Computed values

The reaction Hf* + F* + HNMe2(g) → Hf(NMe2)* + HF(g) at a top Hf atom (originally bonded to 6 F) on amorphous HfF4 (surface area of 1.39 nm² per cell) was studied in r²SCAN+rVV10 (remark: not checked against measurements; one site of one small amorphous model), where its energy change on ligand uptake equals 0.78 eV. Within HSE06-D3(BJ)//r²SCAN+rVV10, the reaction Al* + F* + C2H6(g) → Al(C2H5)* + HF(g) at a top Al atom (originally bonded to 5 F) on surface site with coordination number 5 on α-AlF3(01-12) (surface area of 1.92 nm² per cell) (remark: not checked against measurements; a state may be metastable) is found to have an energy change on ligand uptake of 2.54 eV. Within RPBE//r²SCAN+rVV10, the reaction Y* + F* + Hhfac(g) → Y(hfac)* + HF(g) at a top Y atom (originally bonded to 8 F) on YF3(010) surface (surface area of 1.66 nm² per cell) (remark: not checked against measurements) is found to have an energy change on ligand uptake of 0.86 eV. The reaction Al(OCH3)2* + F* + CH3OH(g) → Al(OCH3)3* + HF(g) at a top Al atom (originally bonded to 2 O and 2 F) on amorphous Al2O3 with 7.2 F/nm² (surface area of 1.11 nm² per cell) was studied in r²SCAN+rVV10 (remark: not checked against measurements; a state may be metastable; one patch of a glass that a learned potential made; the surface is metastable, as it has a lower form), where its energy change on ligand uptake equals 0.90 eV. The reaction Sc(acac)2* + F* + Sn(acac)2(g) → Sc(acac)3* + SnF(acac)(g) at a top Sc atom (originally bonded to 6 F) on hexacoordinate site on the (100) face of ScF3 (surface area of 1.62 nm² per cell) was studied in ωB97M-V//r²SCAN+rVV10 (remark: not checked against measurements; a state may be metastable; crowded by its periodic images), where its energy change on ligand uptake equals 0.82 eV. Within rev-vdW-DF2//r²SCAN+rVV10, the reaction Ni* + pyridine(g) → Ni(py)* (py = pyridine) at the added Ni atom (originally bonded to 4 Cl) on NiCl2(10-14) with one added NiCl2 unit (1.44 nm² cell) (remark: not checked against measurements) is found to have an energy change on ligand uptake of -1.90 eV. The reaction Zn(CH3)* + F* + Al(CH3)3(g) → Zn(CH3)2* + AlF(CH3)2(g) at a top Zn atom (originally bonded to 5 F) on ZnF2(110) surface (surface area of 1.65 nm² per cell) was studied in ωB97M-V//r²SCAN+rVV10 (remark: not checked against measurements; a state may be metastable), where its energy change on ligand uptake equals 0.70 eV. Within HSE06-D3(BJ)//r²SCAN+rVV10, the reaction Mg* + HCOOH(g) → Mg(HCOO)* + H* (on O) at a top Mg atom (originally bonded to 5 O) on clean MgO(100) surface (surface area of 1.41 nm² per cell) (remark: not checked against measurements) is found to have an energy change on ligand uptake of -1.66 eV. The reaction Si* + F* + CH3OH(g) → Si(OCH3)* + HF(g) at a top Si atom (originally bonded to 3 N and 1 F) on (0001)-oriented β-Si3N4 with a mixed surface termination of F (6.0 per nm²) and NH (6.0 per nm²) (surface area of 1.50 nm² per cell) was studied in rev-vdW-DF2//r²SCAN+rVV10 (remark: not checked against measurements), where its energy change on ligand uptake equals 0.36 eV. Within RPBE//r²SCAN+rVV10, the reaction Pb* + F* + CH4(g) → Pb(CH3)* + HF(g) at a top Pb atom (originally bonded to 7 F) on β-PbF2(111) slab (surface area of 1.35 nm² per cell) (remark: not checked against measurements) is found to have an energy change on ligand uptake of 4.05 eV. The reaction Zr* + F* + Hhfac(g) → Zr(hfac)* + HF(g) at the added Zr atom (originally bonded to 6 F) on β-ZrF4(100) carrying one extra ZrF4 formula unit (surface area of 1.54 nm² per cell) was studied in r²SCAN+rVV10 (remark: not checked against measurements), where its energy change on ligand uptake equals -0.56 eV. The reaction Hf* + F* + SiH4(g) → HfH* + SiH3F(g) at a top Hf atom (originally bonded to 5 F and 1 O) on amorphous HfO2 with 6.7 F per nm² (1.19 nm² cell) was studied in rev-vdW-DF2//r²SCAN+rVV10 (remark: not checked against measurements; one patch of a glass that a learned potential made; the surface is metastable, as it has a lower form), where its energy change on ligand uptake equals 0.90 eV. Within r²SCAN+rVV10, the reaction ZnCl2(PEt3)* + PEt3(g) → ZnCl2(PEt3)2* at a top Zn atom (originally bonded to 3 O) on wurtzite-type ZnO(10-10), clean surface (surface area of 1.34 nm² per cell) (remark: not checked against measurements; a state may be metastable) is found to have an energy change on ligand uptake of -1.35 eV. Within HSE06-D3(BJ)//r²SCAN+rVV10, the reaction Zn(CH3)* + Cl* + CH4(g) → Zn(CH3)2* + HCl(g) at a top Zn atom (originally bonded to 4 Cl) on δ-ZnCl2(100) (1.82 nm² cell) (remark: not checked against measurements; a state may be metastable) is found to have an energy change on ligand uptake of 2.21 eV. The reaction Co* + Cl* + H2(g) → CoH* + HCl(g) at a top Co atom (originally bonded to 5 Cl) on CoCl2(10-14) surface (surface area of 1.49 nm² per cell) was studied in r²SCAN+rVV10 (remark: not checked against measurements; another spin state is close in energy), where its energy change on ligand uptake equals 1.83 eV. The reaction GaI* + F* + HI(g) → GaI2* + HF(g) at a top Ga atom (originally bonded to 3 F and 2 O) on β-Ga2O3(010) slab with a fluorinated surface holding 11.6 F per nm² (surface area of 1.37 nm² per cell) was studied in RPBE//r²SCAN+rVV10 (remark: not checked against measurements; a state may be metastable; the surface is metastable, as it has a lower form), where its energy change on ligand uptake equals 0.65 eV. The reaction Ag(NH3)* + NH3(g) → Ag(NH3)2* at a top Ag atom (originally bonded to 4 Cl) on AgCl(100) (1.81 nm² cell) was studied in ωB97M-V//r²SCAN+rVV10 (remark: not checked against measurements; a state is an ion pair, not a neutral adsorbed molecule; a state may be metastable; the whole slab distorted, so it may not be the real surface), where its energy change on ligand uptake equals -0.55 eV. The reaction Al* + F* + Ga(NMe2)3(g) → Al(NMe2)* + GaF(NMe2)2(g) at a top Al atom (originally bonded to 4 F and 2 O) on amorphous AlOF (reconstructed surface, 1.39 nm² cell) was studied in RPBE//r²SCAN+rVV10 (remark: not checked against measurements; one site of one small amorphous model), where its energy change on ligand uptake equals 0.45 eV. The reaction Mg(acac)* + F* + Hacac(g) → Mg(acac)2* + HF(g) at a top Mg atom (originally bonded to 5 F) on MgF2(110) (1.58 nm² cell) was studied in ωB97M-V//r²SCAN+rVV10 (remark: not checked against measurements; a state may be metastable), where its energy change on ligand uptake equals 0.08 eV. The reaction Si* + F* + SiCl4(g) → SiCl* + SiFCl3(g) at a top Si atom (originally bonded to 3 O and 1 F) on amorphous SiO2 with 4.1 F per nm² (1.45 nm² cell) was studied in HSE06-D3(BJ)//r²SCAN+rVV10 (remark: not checked against measurements; one patch of a glass that a learned potential made), where its energy change on ligand uptake equals 0.03 eV. The reaction Hf(CH3)2* + F* + CH4(g) → Hf(CH3)3* + HF(g) at a top Hf atom (originally bonded to 6 F) on HfF4(100) surface (surface area of 1.52 nm² per cell) was studied in r²SCAN+rVV10 (remark: not checked against measurements), where its energy change on ligand uptake equals 3.13 eV. The reaction Rh* + Hhfac(g) → Rh(hfac)* + 0.5 H2(g) at the added Rh atom (originally bonded to 3 Rh) on Rh(111) surface with an adatom (surface area of 1.55 nm² per cell) was studied in r²SCAN+rVV10 (remark: not checked against measurements; r2SCAN+rVV10's magnetism here may be an artefact), where its energy change on ligand uptake equals -2.08 eV. Within ωB97M-V//r²SCAN+rVV10, the reaction Mg(OiPr)* + Cl* + iPrOH(g) → Mg(OiPr)2* + HCl(g) at a top Mg atom (originally bonded to 5 Cl) on MgCl2(10-14) (1.56 nm² cell) (remark: not checked against measurements) is found to have an energy change on ligand uptake of 0.30 eV. Within RPBE//r²SCAN+rVV10, the reaction Ga(acac)2* + F* + Hacac(g) → Ga(acac)3* + HF(g) at a top Ga atom (originally bonded to 5 F) on fivefold-coordinated site on GaF3(01-12) (surface area of 2.01 nm² per cell) (remark: not checked against measurements; a state may be metastable) is found to have an energy change on ligand uptake of 1.57 eV. The reaction ZrH3* + F* + SiH4(g) → ZrH4* + SiH3F(g) at a top Zr atom (originally bonded to already come out onto the surface, 6.4 Å from its site, and has 6 F) on ZrO2(-111) (monoclinic, fluorinated surface, 18.0 F/nm²) (reconstructed surface, 1.33 nm² cell) was studied in r²SCAN+rVV10 (remark: not checked against measurements; includes a rearrangement of the surface; the surface has many rebuilt forms, and lower ones may exist; the surface is metastable, as it has a lower form), where its energy change on ligand uptake equals 0.98 eV. The reaction La(Me2amd)2* + F* + H(Me2amd)(g) → La(Me2amd)3* + HF(g) (Me2amd = N,N'-dimethylacetamidinate) at a top La atom (originally bonded to 9 F) on LaF3(0001) surface (surface area of 1.33 nm² per cell) was studied in r²SCAN+rVV10 (remark: not checked against measurements; a state may be metastable; crowded by its periodic images), where its energy change on ligand uptake equals 2.14 eV. Within rev-vdW-DF2//r²SCAN+rVV10, the reaction Fe* + Hacac(g) → Fe(acac)* + H* (on O) at a top Fe atom (originally bonded to 5 O) on bare (01-12) surface of α-Fe2O3 (surface area of 1.35 nm² per cell) (remark: not checked against measurements) is found to have an energy change on ligand uptake of -1.52 eV. The reaction Y(hfac)2* + F* + Hhfac(g) → Y(hfac)3* + HF(g) at a top Y atom (originally bonded to 3 O and 3 F) on fluorinated bixbyite Y2O3(111) with 3.1 F/nm² (surface area of 1.94 nm² per cell) was studied in RPBE//r²SCAN+rVV10 (remark: not checked against measurements; a state may be metastable), where its energy change on ligand uptake equals 2.81 eV. The reaction Zr* + F* + HI(g) → ZrI* + HF(g) at a top Zr atom (originally bonded to already come out onto the surface, 6.4 Å from its site, and has 6 F) on fluorinated monoclinic ZrO2(-111), with 18.0 F per nm² (in a rebuilt form of the surface, 1.33 nm² cell) was studied in RPBE//r²SCAN+rVV10 (remark: not checked against measurements; the surface has many rebuilt forms, and lower ones may exist; the surface is metastable, as it has a lower form), where its energy change on ligand uptake equals 0.50 eV. The reaction Sn(acac)* + F* + Sn(acac)2(g) → Sn(acac)2* + SnF(acac)(g) at a top Sn atom (originally bonded to 5 O and 1 F) on fluorinated (110) surface of rutile SnO2 bearing 9.3 F atoms per nm² (surface area of 1.29 nm² per cell) was studied in HSE06-D3(BJ)//r²SCAN+rVV10 (remark: not checked against measurements; a state may be metastable; sensitive to the slab's thickness), where its energy change on ligand uptake equals 0.76 eV. The reaction Ti(hfac)* + Hhfac(g) → Ti(hfac)2* + H* (on O) at a top Ti atom (originally bonded to 5 O) on bare anatase TiO2(101) (1.55 nm² cell) was studied in r²SCAN+rVV10 (remark: not checked against measurements; a state may be metastable; crowded by its periodic images), where its energy change on ligand uptake equals -0.45 eV. The reaction In* + F* + Al(CH3)3(g) → In(CH3)* + AlF(CH3)2(g) at a top In atom (originally bonded to 3 O and 3 F) on fluorinated bixbyite In2O3(111) with 3.4 F/nm² (surface area of 1.78 nm² per cell) was studied in ωB97M-V//r²SCAN+rVV10 (remark: not checked against measurements; a state may be metastable), where its energy change on ligand uptake equals -0.13 eV.